Q: What does r2SCAN+U+rVV10 give for TlFe₂PdCl₈ (C2/m)?
A: The computed direct gap Eg^dir is 0.86 eV and the computed Eg (with SOC) is 0.81 eV.